With r2SCAN-D4/SMD//B3LYP-D4, we obtain for the aqueous oxidation of the Si-Sb bond of SiH2(OH)-SbH2 (a cluster model of antimony-doped silicon) by H2O2 with F⁻ (3 further explicit waters, etchant at 1 mol/L, its parts already together, an alternative to the lowest path found, multistep oxidation) (remark: this method missed its lab check; a structure keeps a stray imaginary mode) a Gibbs free energy barrier at 25 °C (largest rise from the reactants or any preceding minimum) of 46.7 kJ/mol. With ωB97M-V/SMD//B3LYP-D4, we obtain for the aqueous cleavage of the Zr-O bond of Zr(OH)3-OZr(OH)3 (a cluster model of ZrO2) by H3PO4 (2 further explicit waters, etchant at 1 mol/L, a path on which the metal first binds the new group) (remark: this method missed its lab check; another path, with a much lower barrier, may be taken instead; the metal has fewer neighbors than in many solids, so may react far more easily than its film; the metal may hold too few waters; ωB97M-V's barriers on metals are below measured ones; forms with a further bridge, which can be much lower, were left out) a Gibbs free energy barrier at 25 °C (largest rise from the reactants or any preceding minimum) of 50.6 kJ/mol and a log10 of the pseudo-first-order Eyring rate constant per bond in s⁻¹ at 25 °C and 1 mol/L etchant of 3.9. Calculations on the aqueous cleavage of the Si-Ge bond of SiH-Ge at a corner of a ten-atom cage cut from silicon and capped with H, as on a (111) face, with Si elsewhere (a cluster model of SiGe) by water (3 further explicit waters, in pure water, associative path) with ωB97M-V/C-PCM//B3LYP-D4 (remark: this method missed its lab check; rough, as its top isn't a saddle; ωB97M-V's barriers for Ge and SiGe are far above those from measured etch rates) yield a Gibbs free energy barrier at 25 °C (largest rise from the reactants or any preceding minimum) of 132.4 kJ/mol and a log10 of the Eyring rate constant per bond (s⁻¹) in pure water at 25 °C of -10.4. With PBE0-D3(BJ)/SMD//B3LYP-D4, we obtain for the aqueous cleavage of the In-O bond of InCl2(H2O)-OIn(OH)2(H2O) (a cluster model of In2O3) by HF2⁻ (3 further explicit waters, etchant at 1 mol/L, a path on which the metal first binds the new group) (remark: this method missed its lab check; the metal has fewer neighbors than in many solids, so may react far more easily than its film; the metal may hold too few waters; ωB97M-V's barriers on metals are below measured ones; forms with a further bridge, which can be much lower, were left out) a Gibbs free energy barrier at 25 °C (largest rise from the reactants or any preceding minimum) of 43.9 kJ/mol and a log10 of the pseudo-first-order Eyring rate constant per bond in s⁻¹ at 25 °C and 1 mol/L etchant of 5.1. With LC-ωPBE-D3(BJ)/SMD//B3LYP-D4, we obtain for the cleavage of the Ga–As bond by aqueous OH⁻ in the GaCl2(H2O)-AsH2 cluster model of GaAs (microsolvated with 3 more H2O, 1 mol/L etchant, alternative to the lowest pathway located, hydrolysis) (remark: this method missed its lab check; the metal has fewer neighbors than in many solids, so may react far more easily than its film; the metal may hold too few waters; ωB97M-V's barriers on metals are below measured ones) a Gibbs free energy barrier at 25 °C (largest rise from the reactants or any preceding minimum) of 103.3 kJ/mol. Calculations on the aqueous oxidation of the Ge-Si bond of GeH2(OH)-SiH3 (a cluster model of SiGe) by ClO⁻ (3 further explicit waters, etchant at 1 mol/L, an alternative to the lowest path found, multistep oxidation) with DLPNO-CCSD(T)/CBS//B3LYP-D4 plus ωB97M-V/SMD solvation (remark: this method missed its lab check; only the oxidant's O transfer was searched, and its Cl transfer may be much faster; ωB97M-V's barriers for Ge and SiGe are far above those from measured etch rates) yield a Gibbs free energy barrier at 25 °C (largest rise from the reactants or any preceding minimum) of 48.2 kJ/mol. With LC-ωPBE-D3(BJ)/SMD//B3LYP-D4, we obtain for the aqueous cleavage of the Si-Ge bond of SiH2F-GeH3 (a cluster model of SiGe) by OH⁻ (3 further explicit waters, etchant at 1 mol/L, associative path) (remark: this method missed its lab check; rough, as its top isn't a saddle; ωB97M-V's barriers for Ge and SiGe are far above those from measured etch rates) a Gibbs free energy barrier at 25 °C (largest rise from the reactants or any preceding minimum) of 31.9 kJ/mol and a log10 of the pseudo-first-order Eyring rate constant per bond in s⁻¹ at 25 °C and 1 mol/L etchant of 7.2. Calculations on Si(OH)2F–OSi(OH)3 + H3O⁺(aq) (Si–O acid hydrolysis, SiO2 cluster model) (no further explicit waters, etchant at 1 mol/L, associative path) with PBE0-D3(BJ)/SMD//B3LYP-D4 (remark: this method missed its lab check; with so few waters the barrier may be far off) yield a Gibbs free energy barrier at 25 °C (largest rise from the reactants or any preceding minimum) of 103.8 kJ/mol and a log10 of the pseudo-first-order Eyring rate constant per bond in s⁻¹ at 25 °C and 1 mol/L etchant of -5.4. With ωB97M-V/SMD//B3LYP-D4, we obtain for the breaking of the Ti-O bond in a cluster model of TiO2, TiF3-OTi(OH)3, on reaction with H3PO4 in the aqueous phase (with 3 more explicit water molecules and 1 mol dm⁻³ etchant, entering group attaches to the metal first, not the most favourable route found) (remark: this method missed its lab check; the metal has fewer neighbors than in many solids, so may react far more easily than its film; the metal may hold too few waters; ωB97M-V's barriers on metals are below measured ones; forms with a further bridge, which can be much lower, were left out) a Gibbs free energy barrier at 25 °C (largest rise from the reactants or any preceding minimum) of 56.3 kJ/mol. With PBE0-D3(BJ)/SMD//B3LYP-D4, we obtain for Hf–O bond cleavage in HfF3-OHf(OH)3 (a cluster model of HfO2) by HF together with H3O⁺ in aqueous solution (explicit solvation by 3 extra waters, 1 molar etchant in preassociated form, bond from metal to entering group formed first) (remark: this method missed its lab check; the metal has fewer neighbors than in many solids, so may react far more easily than its film; the metal may hold too few waters; ωB97M-V's barriers on metals are below measured ones; forms with a further bridge, which can be much lower, were left out) a Gibbs free energy barrier at 25 °C (largest rise from the reactants or any preceding minimum) of 48.9 kJ/mol and a lg(k/s⁻¹) per bond from Eyring theory at 25 °C and c(preassociated etchant) = 1 mol/L of 4.2. Calculations on the aqueous cleavage of the Si-O bond of Si(OH)3-OSi(CH3)3 (a cluster model of a silylated oxide or low-k film) by OH⁻ (3 further explicit waters, etchant at 1 mol/L, associative path) with r2SCAN-D4/SMD//B3LYP-D4 (remark: this method missed its lab check) yield a Gibbs free energy barrier at 25 °C (largest rise from the reactants or any preceding minimum) of 51.9 kJ/mol and a log10 of the pseudo-first-order Eyring rate constant per bond in s⁻¹ at 25 °C and 1 mol/L etchant of 3.7. Calculations on Sn–O bond cleavage in SnF3-OSn(OH)3 (a cluster model of SnO2) by H2O2 in aqueous solution with the reagent's O–O bond left intact (3 added explicit waters, c(etchant) = 1 mol/L, via initial addition of the new group to the metal) with LC-ωPBE-D3(BJ)/SMD//B3LYP-D4 (remark: this method missed its lab check; the metal has fewer neighbors than in many solids, so may react far more easily than its film; the metal may hold too few waters; ωB97M-V's barriers on metals are below measured ones; forms with a further bridge, which can be much lower, were left out) yield a Gibbs energy of activation at 25 °C taken as the largest increase from the reactants or any preceding minimum on or off the reaction path of 61.9 kJ/mol and a log10 of the pseudo-first-order Eyring rate constant per bond in s⁻¹ at 25 °C and 1 mol/L etchant of 1.9.